With LDA+SOC, we obtain for rhombohedral Zn2AgBa (R-3m) a mean atomic volume of 23.5 Å^3/atom.
Calculations on Li9NO3 (Pm-3m) with HSE06 yield a mean atomic volume of 8.1 Å^3/atom.
With HSE06+D3(BJ), we obtain for monoclinic C7H8Se (P2_1) a mean atomic volume of 10.6 Å^3/atom.
Calculations on tetragonal Mo10B4AsP (I422) (-2% uniaxial deformation along [100]) with r2SCAN+D3(BJ) yield a mean atomic volume of 12.3 Å^3/atom.
With r2SCAN, we obtain for tetragonal NiFe2W (P4/mmm) (+1.6% biaxial strain parallel to (001)) a mean atomic volume of 12.0 Å^3/atom.
Calculations on Ta5Nb3N6 (C2/m) with r2SCAN+SOC yield a mean atomic volume of 11.8 Å^3/atom.
With PBEsol, we obtain for tetragonal ScIrBa2O6 (I4/mmm) (remark: doubtful) a mean atomic volume of 13.3 Å^3/atom.
With r2SCAN, we obtain for orthorhombic PdB (Cmcm) a mean atomic volume of 10.4 Å^3/atom.
Calculations on orthorhombic AlSeCl (Pmmn) (at 2 GPa) with HSE06+D3 yield a mean atomic volume of 20.5 Å^3/atom.
With PET-OMat-S (machine-learned potential), we obtain for tetragonal Sn2NiSrGe (I4mm) a mean atomic volume of 23.2 Å^3/atom.
Calculations on monoclinic InLuCl2Br4 (C2) with SevenNet-l3i5+D3(BJ) (machine-learned potential) yield a mean atomic volume of 30.8 Å^3/atom.
With r2SCAN, we obtain for tetragonal AlRu5Ti4 (P4/mmm) (-2.4% uniaxial deformation along [100]) a mean atomic volume of 14.0 Å^3/atom.